CaxSr1−xV4O9 (x = 0.75) [#85], random substitutional alloy by r2SCAN+U -> mean sizes of spin moments in atomic spheres (V) 0.70 μB
CrxNi1−xSi (x = 0.5) [#198], random substitutional alloy by r2SCAN -> mean sizes of spin moments in atomic spheres (Ni) 0.06 μB, mean sizes of spin moments in atomic spheres (Cr) 0.95 μB
LuNixMn1−xO3 (x = 0.25) [#14], random substitutional alloy by r2SCAN+U -> mean sizes of spin moments in atomic spheres (Mn) 3.15 μB, mean sizes of spin moments in atomic spheres (Ni) 1.65 μB
CoFeB [#140], random substitutional alloy by r2SCAN -> mean sizes of spin moments in atomic spheres (Fe) 2.49 μB, mean sizes of spin moments in atomic spheres (Co) 1.45 μB, mean sizes of spin moments in atomic spheres (B) 0.12 μB
MgxMn1−xCuSb (x = 0.25) [#216], random substitutional alloy by r2SCAN -> mean sizes of spin moments in atomic spheres (Mn) 4.20 μB
V3Ge0.75Ga0.25 [#223], random substitutional alloy by r2SCAN -> mean sizes of spin moments in atomic spheres (V) 0.72 μB
Fe1.5Pd0.5MnAl [I4mm], random alloy by r2SCAN -> mean sizes of spin moments in atomic spheres (Fe) 2.58 μB, mean sizes of spin moments in atomic spheres (Pd) 0.06 μB, mean sizes of spin moments in atomic spheres (Mn) 3.46 μB
BxNi1−xAs (x = 0.733) [#216], random substitutional alloy by r2SCAN -> mean sizes of spin moments in atomic spheres (Ni) 0.06 μB
LuV0.25Ni0.75O3 [Pnma], random alloy by r2SCAN+U -> mean sizes of spin moments in atomic spheres (Ni) 1.47 μB, mean sizes of spin moments in atomic spheres (V) 0.10 μB
Cu2Cd0.75Co0.25SnS4 [#121], random substitutional alloy by r2SCAN -> mean sizes of spin moments in atomic spheres (Co) 2.28 μB
GdxSc1−xAlO3 (x = 0.75) [#62], random substitutional alloy by r2SCAN -> mean sizes of spin moments in atomic spheres (Gd) 6.85 μB
Co2Mn0.75Ti0.25Sn [#225], random substitutional alloy by r2SCAN -> mean sizes of spin moments in atomic spheres (Co) 1.07 μB, mean sizes of spin moments in atomic spheres (Mn) 3.46 μB, mean sizes of spin moments in atomic spheres (Ti) 0.44 μB
(GdxY1−x)2Ti2O7 (x = 0.875) [#227], random substitutional alloy by r2SCAN -> mean sizes of spin moments in atomic spheres (Gd) 6.82 μB
PtxMo1−xSe2 (x = 0.85) [#164], random substitutional alloy by r2SCAN+rVV10 -> mean sizes of spin moments in atomic spheres (Mo) 0.93 μB
CdxV1−xS (x = 0.875) [#186], random substitutional alloy by r2SCAN+rVV10 -> mean sizes of spin moments in atomic spheres (V) 2.28 μB
GdTixGa1−xO3 (x = 0.5) [#62], random substitutional alloy by r2SCAN+U -> mean sizes of spin moments in atomic spheres (Gd) 6.84 μB, mean sizes of spin moments in atomic spheres (Ti) 0.66 μB
Cu2Cd0.5Mn0.5SiSe4 [#31], random substitutional alloy by r2SCAN -> mean sizes of spin moments in atomic spheres (Mn) 4.28 μB
PbxIr1−xO2 (x = 0.75) [#136], random substitutional alloy by r2SCAN -> mean sizes of spin moments in atomic spheres (Ir) 0.52 μB, mean sizes of spin moments in atomic spheres (O) 0.05 μB
Ni1−xCox (x = 0.254) [#225], random substitutional alloy by r2SCAN -> mean sizes of spin moments in atomic spheres (Ni) 0.79 μB, mean sizes of spin moments in atomic spheres (Co) 2.00 μB
Ni1−xRhx (x = 0.746) [#225], random substitutional alloy by r2SCAN -> mean sizes of spin moments in atomic spheres (Rh) 0.36 μB, mean sizes of spin moments in atomic spheres (Ni) 0.94 μB
NixMg1−xPdF6 (x = 0.75) [#148], random substitutional alloy by r2SCAN+U -> mean sizes of spin moments in atomic spheres (Ni) 1.73 μB
Lu0.75Gd1.25O3 [Ia-3], random alloy by r2SCAN -> mean sizes of spin moments in atomic spheres (Gd) 6.84 μB
Fe0.733Nb0.267B [Cmcm], random alloy by r2SCAN -> mean sizes of spin moments in atomic spheres (Fe) 2.29 μB
(VxTi1−x)2O3 (x = 0.75) [#15], random substitutional alloy by r2SCAN+U -> mean sizes of spin moments in atomic spheres (V) 1.64 μB